Simulation summary

Within r2SCAN with HSE06 band edges, Cl on P's site in zinc-blende BP in F-43m (remark: unreliable, as a larger cell changes the relaxation energy greatly) is found to have a relaxation energy (electron capture at charge +2) of 0.23 eV. Within DFT (r2SCAN), antimony-doped c-SrTiO$_{3}$ (Pm-3m) (Sb on 6.25% of Ti sites, 1.0×10²¹ Sb atoms per cm³) (periodic array of neutral dopants, at the undoped r2SCAN lattice, no spin-orbit coupling) (remark: the same calculation in HSE06 missed its lab check; forms that distort the whole host were lower) is found to have an optical effective mass (undoped host with as many electrons in rigid bands) of 0.737 m_e and a unscreened plasma energy (undoped host with as many electrons in rigid bands) of 1.40 eV. Within transition-state theory on PBEsol with r2SCAN+rVV10's prefactor, an individual Zn adatom on the (2×1) reconstruction of Ge(100) with all dimer atoms singly H-terminated (remark: the same calculation in r2SCAN+rVV10 missed its lab check on barriers) is found to have a rate per path of hopping in the easiest direction (25 °C) of 2.6e+08 s⁻¹, a rate per path of hopping in the easiest direction (100 °C) of 1.6e+09 s⁻¹, a rate per path of hopping in the easiest direction (250 °C) of 1.3e+10 s⁻¹ and a rate per path of hopping in the easiest direction (400 °C) of 4.3e+10 s⁻¹. The reaction CoCl2(NH3)* + 2 H* (on O) → Co vacancy holding 2 H + CoCl2(NH3)(g) at a top Co atom (originally bonded to 5 O) on clean CoO(100) (1.42 nm² cell) was studied in rev-vdW-DF2//r2SCAN+rVV10 (remark: not checked against measurements; a structure isn't fully relaxed; its electronic state is in doubt), where its desorption energy of the etch product equals 2.49 eV.